Computed values

With GGA-PBEsol, we obtain for the band of the bend of SiH bonded to two C and Si (the lower in wavenumber of 2 such; one mode per cell) beside the reacting site before the step C2H2(g) → C2H2* (at the two atoms of one dimer (bare Si and bare Si)) on otherwise H-passivated cubic (3C) SiC(001)-2×1 (simulation cell of 1.5 nm²) (remark: not checked against measurements; less sure, as it couples to atoms that were held) a per-cell infrared absorption intensity for light polarized normal to the surface of 0.2 km/mol.
With r2SCAN + one-dimensional multiphonon theory with HSE06 coupling, we obtain for the (S_Ge–B_Ge) defect complex in diamond-cubic Ge (total spin moment of 0 μB in the +1 charge state and 1 μB in the 0 charge state) (remark: such values missed their lab check badly, and real capture can be far faster) a σp(T = 300 K) for direct multiphonon capture of a hole at a defect of charge 0 of 3.1e-15 cm².
Calculations on the reaction Zn-O + CH3OH → Zn-OCH3 + H-O of one molecule with one Zn-O bond in InGaZnO₄ (amorphous) (a single bond of length 2.05 Å selected for low TS energy, target Zn bound to 4 O, departing O bound to 2 Ga plus 2 Zn at 99°, 113° and 126° from the bond) with r2SCAN on r2SCAN+rVV10 geometries (remark: the same calculation in r2SCAN+rVV10 missed its lab check on reaction energies; a learned potential made the glass; other bonds change too; the search is unsure in glasses with a metal; the molecule falls apart with no barrier) yield a ΔEr with respect to the isolated gas molecule and the empty glass host (exothermic if < 0) of 1.12 eV.
With r2SCAN on HSE06 geometries, we obtain for the point defect Mn_Hf in zircon-type HfSiO₄ (charge -1, spin 2, about C2v symmetry, nucleus: O with 1 Si at 1.63 Å, 1 Mn at 2.10 Å and 1 Hf at 2.21 Å, 2.1 Å from the atom with the most spin, mean of 2 alike) (remark: in a test radical the isotropic part was over 25% off the all-electron value) an isotropic part of the ¹⁷O hyperfine tensor of -10.1 MHz and a uniaxial hyperfine constant b of the oxygen-17 nucleus (A∥ = a + 2b) of -0.71 MHz.
Calculations on the reaction SiH2(g) + H* → SiH3* (insertion in a surface bond) at a surface In atom on H-terminated InN(0001) (θ_H = 0.75 ML, cell area 1.30 nm²) with r2SCAN+rVV10 (remark: the path's product lies well above the lowest) yield an interatomic distance of the newly created Si-In bond in the reaction product of 2.93 Å and an interatomic distance of the newly created Si-H bond in the reaction product of 1.53 Å.
Calculations on a 3-atom Pd cluster on Ag(111) (lowest form found, unreacted with the surface) with r2SCAN+rVV10 (remark: this method missed its lab check) yield an island binding energy per atom with respect to well-separated adatoms (> 0 if bound) of 0.39 eV, a detachment energy of one atom to an isolated adatom of 0.73 eV and a cohesive energy per atom of the adsorbed cluster, including its bonding to the surface, vs. free atoms (positive = bound) of 3.45 eV.
With r2SCAN with semicore states, we obtain for an In atom (bonded to 5 O at 2.07 to 2.17 Å) in amorphous 1:4:1 indium-gallium-zinc oxide (defect-free quenched configuration #5) (remark: such values missed their lab check, which had only other elements; a learned potential made the glass) a quadrupole coupling constant C_Q of ¹¹⁵In of -218 MHz.
With LAK on r2SCAN geometries, we obtain for a Ga atom (bonded to 4 O; 3.15 Å from the defect) at interstitial H (charge -1; as H on metal; nearest metals Ga at 1.6 Å, In at 1.9 Å, Zn at 2.7 Å, Zn at 3.0 Å and Ga at 3.2 Å) in amorphous 2:1:3 indium-gallium-zinc oxide (remark: such values missed their lab check; a learned potential made the glass; usually not the lowest form at this charge) a ⁷¹Ga quadrupole coupling C_Q (eQV_zz/h) of 17.8 MHz.
Calculations on the (Hᵢ–La_Zr) defect complex in ZrSiO₄ in I4₁/amd, #141 (charge -1, spin 1/2, about C1 symmetry, nucleus: O with 1 Si at 1.60 Å and 2 Zr at 2.15 to 2.20 Å, 2.15 Å from the atom with the most spin) with HSE06 (remark: this charge is never the stable one) yield a ¹⁷O principal hyperfine coupling constant (smallest in magnitude) of 0.80 MHz, a ¹⁷O A-tensor eigenvalue of intermediate magnitude of 7.21 MHz, an oxygen-17 hyperfine interaction tensor eigenvalue farthest from zero of 7.61 MHz and a core contribution to the ¹⁷O Fermi contact term of 0.89 MHz.
With HSE06, we obtain for the point defect P_Se in sphalerite ZnSe (total spin moment of 0 μB in the +1 charge state and 1 μB in the 0 charge state) (remark: such values missed their lab check) a Franck–Condon relaxation energy in charge state 0 after a vertical transition from charge state +1 of 2.54 eV.
With optB86b-vdW, we obtain for a bilayer of GaSe-type Ga2SSe (Se-Ga-Ga-S from the bottom) on SnS2 midway between AbC AbbA and AbC BccB stacking (bottom-up stacking notation, uppercase anions, strained into a commensurate 1×1 cell) (remark: not checked against measurements) an electrostatic potential step Δφ across the slab (vacuum above minus below) of -163.1 mV.
Calculations on a Ga atom (bonded to 5 O; 3.60 Å from the defect) at an O vacancy holding one H (charge -1; as H on metal; the missing O was bonded to 2 Ga and 2 Zn; nearest metals Ga at 1.7 Å, Zn at 2.1 Å, Ga at 2.3 Å, Zn at 2.4 Å and Zn at 2.8 Å) in non-crystalline Ga-Zn oxide of metal composition Ga:Zn = 1:1 with r²SCAN (remark: not checked against measurements; a learned potential made the glass; it may ionize in a larger cell; metals trap two of the electrons; without the cell's charged background, about 0.2 eV higher per unit of positive charge; with the core hole its sign may differ) yield an initial-state gallium 1s core-electron binding energy minus its mean value in the film without defects of 0.04 eV and a Ga 1s binding energy shift in the initial-state approximation, relative to the same atom without the defect of -0.10 eV.
With ωB97M-V/SMD//B3LYP-D4, we obtain for F⁻-mediated splitting of TiF₃-OTi(OH)₃ (TiO₂ model cluster) at its Ti–O bond under aqueous conditions (3 additional explicit water molecules, 1 M etchant, pathway in which the metal first binds the incoming group) (remark: this method missed its lab check; the change with temperature is unreliable; the metal has fewer neighbors than in many solids, so may react far more easily than its film; the metal may hold too few waters; ωB97M-V's barriers on metals are below measured ones; forms with a further bridge, which can be much lower, were left out) a ΔG‡(80 °C, largest rise from reactants or any earlier minimum) of 62.7 kJ/mol and a log10(k_Eyring/s⁻¹) per bond at 80 °C with 1 mol/L etchant of 3.6.
With ωB97M-V//ωB97X-D3(BJ), we obtain for gaseous Cu(hfac)2 (name: bis(hexafluoroacetylacetonato)copper) an energy change of the anion on relaxation from the neutral geometry of -0.82 eV.
With PW6B95-D3(BJ)//ωB97X-D3(BJ), we obtain for the ligand redistribution SiH₂I₂(g) + Al(CH₃)₂Cl(g) → SiHClI₂(g) + AlH(CH₃)₂(g) (remark: not checked against measurements; the saddle lies below the separated products) an enthalpic barrier at 298 K from infinitely separated reactants along the singlet reaction path of 63.9 kJ/mol.
Calculations on an O atom (bonded to 2 Ga and 1 Zn; 2.39 Å from the defect) at interstitial H (charge +1; as a hydroxyl; nearest metals Ga at 2.4 Å, Ga at 2.4 Å, Ga at 2.4 Å, Ga at 2.5 Å and Ga at 2.9 Å) in amorphous Ga-Zn oxide (Ga:Zn = 5:1) with HSE06 on r2SCAN geometries (remark: such values missed their lab check; a learned potential made the glass) yield a ¹⁷O quadrupole coupling C_Q (eQV_zz/h) of 5.85 MHz.
Calculations on S-substitutional Mg in freestanding ML 2H-MoS₂ with r2SCAN+rVV10 (remark: such values missed their lab check) yield a transition level ε(0/-1) measured from the VBM of 1.67 eV, a transition level ε(0/-1) measured down from the CBM of 0.10 eV and a charge-state transition energy E(0/-1) on the absolute vacuum scale of -4.49 eV.
With PBEsol on r2SCAN geometries, we obtain for Be diffusion via vacancies in Ta₂N in P3̄1m, #162 (on the Ta sublattice, in a pair with one Ta vacancy) (remark: not checked against measurements) a solute–vacancy binding energy (positive = attractive) of 0.28 eV.
Calculations on a C atom (in C11H19O2; bonded to O and 2 C; one of 2 alike) of reacted 2,2,6,6-tetramethyl-3,5-heptanedione (enol) (split into C11H19O2 (on Zr) and H (on O)) on hydroxylated monoclinic ZrO2(-111), with 4.5 bridging OH per nm² (coverage 0.56 per nm²) with r2SCAN on r2SCAN+rVV10 geometries (remark: other products may be lower) yield a ground-state QTAIM charge of C of 0.77 e and an initial-state ΔBE(C 1s) range across like atoms (max − min) of 0.16 eV.
Calculations on Ni interstitial at the P-core 30° Shockley partial dislocation in InP in F4̄3m, #216 (Burgers vector 1/6⟨112⟩, line along ⟨110⟩, glide plane (111), core structure: glide set, with its core atoms paired along the line, one defect per 16.7 Å of line) with r²SCAN yield a dNN(Ni) at the dislocation core, q = -1 of 2.16 Å, a Loewdin partial charge of the nickel atom at the dislocation core, for overall defect charge -1 of 0.62 e, a Hirshfeld-projected atomic moment of nickel at the dislocation core for defect charge -1 of 0.71 Bohr magnetons, a core-centre distance of the minimum-energy site, charge -1 of 0.5 Å and an excess Voronoi volume of its most stable site in the clean dislocation core, for charge state -1 of 0.7 %.
With r2SCAN on r2SCAN+rVV10 geometries, we obtain for a surface Ti atom (bonded to 5 O, and to O of the adsorbate; 1.6 Å below the adsorbate-free surface's top heavy atom) beside intact adsorbed acetylacetone (enol) on hydroxylated anatase TiO₂(001) at a terminal OH coverage of 4.7 nm⁻² (surface concentration Γ = 0.78 nm⁻²) (remark: the real surface's full reconstruction is left out; less sure, as electrons probably drifted into a level that the hole pulls down) a QTAIM charge of Ti in the presence of the core hole, including the hole's charge of 2.13 e.
With r²SCAN, we obtain for an O atom (bonded to 2 In and 1 Ga; to 2 In and 2 Ga without the defect; 2.44 Å from the defect) at an O vacancy holding two H (charge 0; as two H on metals; the missing O was bonded to 2 In and 2 Ga; nearest metals Ga at 2.2 Å, In at 2.3 Å, In at 2.4 Å, Ga at 2.5 Å and In at 3.4 Å) in amorphous 2:3:1 indium-gallium-zinc oxide (remark: such values missed their lab check; a learned potential made the glass; the sign means little, as η is near 1) a ¹⁷O quadrupole coupling C_Q (eQV_zz/h) of -3.60 MHz and an EFG asymmetry parameter η of 0.92.
Calculations on AlCl₃* → AlCl₂* + Cl* over the clean Al-terminated D023-ZrAl₃(110) surface with r2SCAN+rVV10//rev-vdW-DF2 (remark: the same calculation in rev-vdW-DF2 missed its lab check) yield an activation energy from the adsorbed reactant of 0.19 eV and a transition-state level on the energy profile, with the gas-phase reactant as zero of -2.12 eV.
Calculations on the decomposition of surface-bound HCHO to surface-bound HCO and H on Ru(0001) with 5.9 coadsorbed C₂H₅ per nm² (A = 1.02 nm²) with harmonic transition-state theory on r2SCAN+rVV10//rev-vdW-DF2 (remark: the same calculation in rev-vdW-DF2 missed its lab check on clean surfaces' barriers; any barrier to entering the layer is left out) yield a common logarithm of the reaction probability per surface collision from the gas phase at 300 °C, layer blocking not included of 0.0.